Simulation summary

chlorine-covered silicon (001)-2×1 surface with its in-plane lattice parameter changed by −1.5%, reaction Ge (second layer) + Si (top layer) → Ge (top layer) + Si (second layer) (direct exchange between the top two layers; the two bonded atoms swap places directly, with no adatom or vacancy to help), slab model with a 2.29 nm² lateral cell; transition-state theory on rev-vdW-DF2//r2SCAN+rVV10 (remark: not checked against measurements); log10 of the rate constant in s⁻¹ at 400 °C: -10.0; log10 of the rate constant in s⁻¹ at 600 °C: -4.6; log10 of the rate constant in s⁻¹ at 800 °C: -1.2; log10 of the rate constant in s⁻¹ at 1000 °C: 1.1
otherwise hydrogen-covered silicon (110) surface, reaction SiH3Cl(g) → SiH2Cl* + H* (dissociative adsorption) at two bonded surface atoms (bare Si and bare Si), slab model with a 1.25 nm² lateral cell; transition-state theory on HSE06-D3(BJ)//r2SCAN+rVV10 with a ωB97M-V cluster correction (remark: r2SCAN+rVV10 missed its lab check on barriers); log₁₀ of the first-order rate constant for reaction from the adsorbed state, in s⁻¹, at 800 °C: 10.7; log₁₀ of the first-order rate constant for reaction from the adsorbed state, in s⁻¹, at 1000 °C: 10.9